Calculations on Cd substituting for Zn (next to 3 In and 6 La) in LaZnIn [P31m] (1 in 9) with HSEsol yield a density of states within about 0.4 eV of the Fermi level of 0.513 states/eV per atom.
With r2SCAN+SOC, we obtain for a (101) slab of tetragonal RuRh4Al5 [P4/mmm] (11.7 Å thick film) a work function of 3.87 eV.
Calculations on Na3BrI2 [I4/mmm] with BLYP yield a hole mass (harmonic mean over directions) of 0.922 m_e.
With DFT-r2SCAN, we obtain for a Nb substitutional on Sc in monoclinic ScZr4In [C2/m] (1 out of 6) a substitution energy of 0.68 eV.
Calculations on a (110) slab of quaternary Heusler MnRhCoSn [F-43m] (4.3 Å thick film) with DFT-HSE06 (remark: doubtful: it includes the strain energy of another functional's geometry) yield a surface energy of 1.55 J/m².
With r2SCAN+D3(BJ), we obtain for monoclinic SbAs3Se8 [Cm] a volume of 25.5 Å³ per atom.
With DFT-HSE06, we obtain for a neutral vacant Mo site (next to 2 S, 2 Se and 2 Te) in a sheet of Mo2SSe2Te (36-atom simulation cell, with respect to the elemental phases) (remark: doubtful: it includes the strain energy of another functional's geometry) a defect formation energy of 6.00 eV.
With EAM (force field), we obtain for orthorhombic FeCo3Pd3 [Imm2] (remark: without LO-TO splitting) a top optical phonon of 258 cm⁻¹.
With DFT-HSE06, we obtain for an Y substitutional on Hf in half-Heusler HfRhAs (1 out of 8) (remark: doubtful: it includes the strain energy of another functional's geometry) a substitution energy of 0.41 eV.
Calculations on a (110) slab of wolframite-type ScTaO4 (11.0 Å thick film) with DFT-PBEsol yield an electron affinity of 3.19 eV.
Calculations on tetragonal In4GaP3Sb2 [I-4m2] with GW (G₀W₀@r2SCAN) yield a computed widest gap near the Fermi level of 0.534 eV and a computed gap between filled and empty levels of 0.534 eV.
Calculations on a Hf substitutional on Pd in hexagonal PdTe (1 out of 16) with DFT-HSE06 yield a substitution energy of -0.66 eV.